crystal & case & functional & remark & result \\
\hline
Mo_Co at the CoSi$_2$(001)/Si(001) interface with 0.5 ML Co & sheet concentration of 0.84×10¹⁴ atoms/cm² & r2SCAN & another sort of site lies lower; the contact is strongly strained; an idealized interface; this method failed its lab check & dopant energy at the interface relative to that in bulk CoSi$_2$ -0.94 eV \\
Si-site In at the interface of TiSi$_2$(111) (C54 structure) with silicon (001) & sheet concentration of 0.56×10¹⁴ atoms/cm² & r2SCAN & a nearly equal site gives another shift; an idealized interface; this method failed its lab check & ΔE$_{seg}$ (bulk Si → interface) -1.24 eV; segregation energy from bulk C54-TiSi$_2$ -1.62 eV; electron Schottky barrier height shift, doped minus undoped 0.06 eV \\
Te in place of Si at the interface of TiSi(001) on Si(111) & 0.49×10¹⁴ per cm² & r2SCAN & the contact is strongly strained; an idealized interface; this method failed its lab check & ΔE$_{seg}$ (bulk Si → interface) -1.63 eV; dopant energy at the interface relative to that in bulk TiSi -1.08 eV \\
substitutional Si on the Ga site at the Au(001)/β-Ga$_2$O$_3$(100) interface & sheet concentration of 2.83×10¹⁴ atoms/cm² & HSE06 & a lone dopant may differ; an idealized interface; the same calculation in r2SCAN failed its lab check on Si and Ge & ΔE$_{seg}$ (bulk β-Ga$_2$O$_3$ → interface) -0.59 eV \\
Sn substituting for Al, Ga or In at the In$_{0.5}$Al$_{0.5}$P/In$_{0.5}$Ga$_{0.5}$P(001) interface & sheet concentration of 1.55×10¹⁴ atoms/cm² & r2SCAN & - & dopant energy at the interface relative to that in bulk In$_{0.5}$Ga$_{0.5}$P 0.03 eV; dopant energy at the interface relative to that in bulk In$_{0.5}$Al$_{0.5}$P 0.00 eV; partitioning energy (bulk In$_{0.5}$Al$_{0.5}$P minus bulk In$_{0.5}$Ga$_{0.5}$P) 0.03 eV \\
S in place of Si at the interface of TiSi(111) on Si(001) & 1.12×10¹⁴ per cm² & r2SCAN & a lone dopant may differ; an idealized interface; this method failed its lab check & dopant energy at the interface relative to that in bulk TiSi -1.12 eV; electron Schottky barrier height shift, doped minus undoped -0.03 eV \\
interstitial F at the ScSi(010)/Si(001) interface & sheet concentration of 0.42×10¹⁴ atoms/cm² & r2SCAN & an idealized interface; this method failed its lab check & ΔE$_{seg}$ (bulk Si → interface) -2.18 eV; dopant energy at the interface relative to that in bulk ScSi 0.08 eV \\
P substituting for Si at the interface between CaF$_2$ and the Si(111) substrate & sheet concentration of 0.49×10¹⁴ atoms/cm² & r2SCAN & an idealized interface; this method failed its lab check & ΔE$_{seg}$ (bulk Si → interface) -0.32 eV \\
substitutional Sn impurity (Ge or Si site) at the Si$_{0.75}$Ge$_{0.25}$-on-Si(001) interface & sheet concentration of 1.69×10¹⁴ atoms/cm² & r2SCAN & the alloy is an ordered stand-in & ΔE$_{seg}$ (bulk Si → interface) -0.02 eV; dopant energy at the interface relative to that in bulk Si$_{0.75}$Ge$_{0.25}$ -0.01 eV; relative solute energy in bulk Si$_{0.75}$Ge$_{0.25}$ (solute in bulk Si taken as zero) -0.02 eV; band offset shift (Si$_{0.75}$Ge$_{0.25}$ − Si) 0.00 eV \\
substitutional Te impurity (Ge or Si site) at the Si$_{0.5}$Ge$_{0.5}$-on-Si(001) interface & sheet concentration of 1.69×10¹⁴ atoms/cm² & HSE06 & the alloy is an ordered stand-in & ΔE$_{seg}$ (bulk Si → interface) -0.04 eV; dopant energy at the interface relative to that in bulk Si$_{0.5}$Ge$_{0.5}$ -0.07 eV; relative solute energy in bulk Si$_{0.5}$Ge$_{0.5}$ (solute in bulk Si taken as zero) 0.04 eV \\
Cl_i at the C49-TiSi$_2$(010)/Si(001) interface & sheet concentration of 0.84×10¹⁴ atoms/cm² & r2SCAN & another sort of site lies lower; the contact is strongly strained; an idealized interface; this method failed its lab check & ΔE$_{seg}$ (bulk Si → interface) -3.13 eV; E$_{seg}$ (bulk C49-TiSi$_2$ → interface) -7.28 eV \\
Bi substituting for Si at the type-A CoSi$_2$(111)/Si(111) interface & sheet concentration of 0.65×10¹⁴ atoms/cm² & r2SCAN & the contact is strongly strained; an idealized interface; this method failed its lab check & ΔE$_{seg}$ (bulk Si → interface) -0.42 eV; dopant energy at the interface relative to that in bulk CoSi$_2$ -1.60 eV \\
N in place of Si at the interface of Ti5Si3(10-11) on Si(001) & 0.56×10¹⁴ per cm² & r2SCAN & another sort of site lies lower; the contact is strongly strained; an idealized interface; this method failed its lab check & ΔE$_{seg}$ (bulk Si → interface) -4.66 eV; dopant energy at the interface relative to that in bulk Ti$_5$Si$_3$ -3.54 eV \\
Se_Si substitutional impurity at the NiSi(010)∥Si(001) interface & sheet concentration of 1.69×10¹⁴ atoms/cm² & HSE06 & a lone dopant may differ; an idealized interface; the same calculation in r2SCAN failed its lab check & ΔE$_{seg}$ (bulk Si → interface) -1.38 eV; dopant energy at the interface relative to that in bulk NiSi -1.26 eV; relative solute energy in bulk NiSi (solute in bulk Si taken as zero) -0.12 eV; electron Schottky barrier height shift, doped minus undoped -0.28 eV \\
As_Ge or As_Si at the SiO$_2$/Si$_{0.75}$Ge$_{0.25}$(001) interface & sheet concentration of 1.66×10¹⁴ atoms/cm² & HSE06 & a nearly equal site gives another shift; an idealized interface; this method failed its lab check & dopant energy at the interface relative to that in bulk Si$_{0.75}$Ge$_{0.25}$ 0.11 eV \\
Sb in place of Ge or Si at the interface of Ge on Si(001) & 1.69×10¹⁴ per cm² & HSE06 & - & ΔE$_{seg}$ (bulk Si → interface) 0.03 eV; ΔE$_{seg}$ (bulk Ge → interface) -0.15 eV; partition energy ΔE$_{part}$ (in Ge relative to in Si) 0.18 eV \\